1. amorphous 5:1:6 indium-gallium-zinc oxide, O atom (neighbours Zn at 1.98 Å (which has 5 O), Zn at 2.03 Å (4 O), In at 2.18 Å (6 O), In at 2.25 Å (6 O)), defect-free, quenched sample 7: HSE06 ΔSCF on r2SCAN geometries (remark: not checked against measurements; a learned potential made the glass) core-electron binding energy shift ΔCEBE of O 1s from the O mean in the defect-free film -0.06 eV